Computed values

bare rhodium (111) substrate, loss peak (mostly the umbrella of CH3 bonded to C) in the infrared difference spectrum (after less before, reacting groups only, field normal to the surface, 20 cm-1 line width) of the step Et* + H* → C2H6 (earlier: C2H6 dissociates at a bond to H), 1.0 nm² cell; r2SCAN+rVV10 (remark: such values missed their lab check in r2SCAN+rVV10; the product may have lower forms); ν̃_harm: 1399 cm-1
SiH$_{2}$CH$_{3}$ adsorbed on (112)-oriented, Si-terminated tetragonal WSi$_{2}$ after prior adsorption of 18.5 W atoms/nm², 1.24 nm² cell; rev-vdW-DF2 (remark: an adsorbed state may be short-lived; the layer is metastable); q$_{Bader}$(ads): -0.58 e; work function change upon adsorption, ΔΦ: -0.14 eV; highest adsorbate normal-mode frequency (harmonic approximation): 3028 cm-1
am-HfO$_{2}$ with a surface OH concentration of 6.7 per nm², Si atom (in C2H6ClSi; bonded to 2 C and Cl, and to O of the surface) of reacted SiMe2Cl2 (split into C2H6ClSi (on O) and Cl (on Hf)), coverage 0.84 per nm²; HSE06 ΔSCF on r2SCAN+rVV10 geometries (remark: not checked against measurements; one small patch, and a learned potential made the glass; other products may be lower); core-level Si 2p3/2 binding-energy shift (relative to Si bonded to 2 C and 2 Cl in gaseous SiMe2Cl2): -1.86 eV
oxidation of the Si-H bond of Si(SiH$_{3}$)$_{2}$(OH)-H by H$_{2}$O$_{2}$ in HCl-containing aqueous solution, Si(SiH$_{3}$)$_{2}$(OH)-H modelling Si, 3 further explicit waters, etchant at 1 mol/L, its parts already together, multistep oxidation; ωB97M-V/C-PCM//B3LYP-D4 (remark: this method missed its lab check; the change with temperature is unreliable); log10(k$_{Eyring}$/s⁻¹) per bond at 80 °C with 1 mol/L pre-associated etchant: -3.0
substitutional chlorine impurity (Cl_O) in amorphous InGaZnO$_{4}$, at an O site originally bonded to Zn at 1.96 Å, In at 2.03 Å, In at 2.08 Å; DD-PBE0 (remark: a learned potential made the glass; not checked against measurements; one site in one model); Fermi level, counted upwards from the conduction band minimum, at which the ion takes two electrons and parts into a neutral O vacancy and a distant ion (charge +1): -0.23 eV
wurtzite GaN [P63mc], As on N's site next to P on N's site, in its lowest form at each charge; DFT-r2SCAN (remark: not checked against measurements); relaxation volume in charge state 0: 31.7 Å³; strain derivative of the formation energy in charge state 0 under tensile biaxial strain in the (001) plane: -568 meV/%; minimum ∂E$_{form}$/∂ε over orientations, uniaxial tension along [100] with lateral relaxation, charge state 0: -195 meV/%; rate of change of the formation energy with uniaxial-stress tensile strain along [100], q = 0, highest value over orientations: -186 meV/%
HfZrO$_{4}$ [Pc], gallium at the hafnium position complexed with nitrogen at the oxygen position (Ga$_\text{Hf}$–N$_\text{O}$), an ordered alloy, in its lowest form at each charge; DFT-HSE06 (remark: not checked against measurements); relaxation volume in charge state +2 with the Fermi level at the valence band maximum: 3.5 Å³; relaxation volume for q = +2, E$_{F}$ at the CBM: 7.0 Å³; slope of defect formation energy vs. (001) biaxial tensile strain, charge state +2, Fermi level at VBM: -21 meV/%; ∂E$_{form}$/∂ε for [100] uniaxial loading with free lateral relaxation, tensile strain positive, charge +2, Fermi energy at the VBM: -69 meV/%
the aqueous equilibrium [Ce(H2O)8]³⁺ + CO3²⁻ ⇌ [Ce(CO3)(H2O)7]⁺ + H2O, ligand, in any protonation state: carbonate; r2SCAN-D4/SMD//B3LYP-D4 with no outer waters (remark: the same calculation in ωB97M-V/SMD missed its lab check; the method's mean absolute error on like measurements is 10.1 log units; Ce's f orbital was held fixed, which can move it by several kJ/mol); lg K for complex formation at 25 °C: 20.2
N$_{2}$O on Ru(0001) with 2.9 TMM nm⁻² preadsorbed, 1.02 nm² cell, tmm: trimethylenemethane; rev-vdW-DF2 (remark: this method missed its lab check on clean surfaces; an adsorbed state may be short-lived); coverage-induced change in adsorption energy from the clean surface (positive if weaker): 0.16 eV
(0001) LaF$_{3}$, ligand transfer F* + SOCl2 → Cl* + SOFCl, which hands Cl to a top La atom (originally bonded to 9 F), 1.33 nm² cell; transition-state theory on r2SCAN+rVV10 (remark: this method missed its lab check on barriers; a lower path may exist); log10 of the rate per vacant site in s⁻¹ for barrier crossing from the gas phase, 1 Torr and 150 °C: -10.3; log10 of the rate per vacant site in s⁻¹ for barrier crossing from the gas phase, 1 Torr and 250 °C: -8.1; log10 of the rate per vacant site in s⁻¹ for barrier crossing from the gas phase, 1 Torr and 350 °C: -6.6; lg(k/s⁻¹) at 150 °C, reactant already adsorbed: -6.6; lg(k/s⁻¹) at 250 °C, reactant already adsorbed: -2.8; lg(k/s⁻¹) at 350 °C, reactant already adsorbed: -0.3
(100) ScF$_{3}$ at the fivefold site, reaction Sc* + 3 F* + 2 PEt3(g) → Sc vacancy + ScF3(PEt3)2(g) at a top Sc atom (originally bonded to 5 F), 1.62 nm² cell; ωB97M-V//r2SCAN+rVV10 (remark: not checked against measurements; includes a rearrangement of the surface; the vacancy's form may be peculiar to r2SCAN+rVV10); overall reaction energy per removed atom: 3.16 eV
rutile SnO2 [P42/mnm], Hg on Sn's site, net spin 1 μB at charge +1 and 2 μB at charge 0; HISS (remark: this method missed its lab check); (+1/0) charge transition level above the VBM: 0.95 eV; donor ionization energy (+1/0): 3.10 eV